Compound & Symmetry & System & Theory & Remark & Result \\
\hline
monoclinic Cd$_4$P$_6$ICl & #5 & -0.8% biaxial strain parallel to (010) & PBE & - & harmonic mean of the directional hole effective masses 0.499 m_e; E(ε) − E(0) 0.848 meV per atom; average of the two in-plane principal stresses (tension taken as positive) -0.571 GPa \\
MoSSe & - & 2D sheet & HSE06 & doubtful & E$_{vac}$ − E$_{VBM}$ 6.4 eV \\
Cd2Zn2S3Se & P3m1 & +1.5% biaxial strain in the (0001) plane & GLLB-SC & - & calculated smallest valence-to-conduction band gap at the same k-point 1.935 eV \\
rhombohedral Cd$_2$AsI & #166 & -2% biaxial strain parallel to (10-10) & PBEsol & - & average volume per atom 25 Å³/atom \\